DFT results

| formula | case | method | remark | gallium-71 quadrupolar coupling C_Q [MHz] |
|---|---|---|---|---|
| amorphous InGaZnO4 of low density (4.75 g/cm³) | Ga atom (bonded to 4 O; 3.37 Å from the defect) at an O vacancy holding two H (charge +2; as one H on metal and a hydroxyl; the missing O was bonded to 2 In, 1 Ga and 1 Zn; nearest metals Ga at 1.9 Å, In at 2.2 Å, In at 2.6 Å, Zn at 2.6 Å and Zn at 3.5 Å) | LAK on r2SCAN geometries | such values missed their lab check; a learned potential made the glass | 14.2 |